Computed values

[r²SCAN+rVV10 on rescaled PBEsol geometries] nickel (Ni) (space group Fm-3m), Au solute atom at the (111) surface, unreconstructed, with the A step (close-packed, with a square microfacet), on the vicinal (557) surface with terraces 12.0 Å wide, one Au per 7.3 Å of step, with Au as an adatom on the terrace, in an fcc hollow: Au site moment, m(Au) = 0.1 μB